Task: estimate the r2SCAN on HSE06 geometries result for the (B_N + Al_B) complex in hexagonal boron nitride (at the measured lattice, charge +3, spin 1/2, about Cs symmetry, nucleus: B with 3 N at 1.56 to 1.57 Å and 1 Al at 2.13 Å, part of the defect and with the most spin).
Answer: ¹¹B quadrupolar coupling constant CQ -0.20 MHz and spin density integrated over the atom's Voronoi cell 0.499 electrons